DFT results

Formula; Space group; Theory; Calculated band gap [eV]
Mo2S3Te; P2/m; N12-SX; 1.13